First-principles data

- OsAl [Pm-3m, cubic], isolated [110] nanowire with a diameter of 1.21 nm, made, periodic Al<sub>18</sub>Os<sub>18</sub> cell of 36 atoms, current parallel to the wire, at 300 K: DFT-r2SCAN (remark: not checked against measurements; magnetic here, unlike the bulk, perhaps spuriously; functionals differ widely on its moments) conductance in the ballistic limit (Fermi energy shifted by -0.2 eV) 7.12 G₀, conductance in the ballistic limit (Fermi energy shifted by -0.1 eV) 5.43 G₀, conductance in the ballistic limit (Fermi energy shifted by +0.1 eV) 4.84 G₀, conductance in the ballistic limit (Fermi energy shifted by +0.2 eV) 5.47 G₀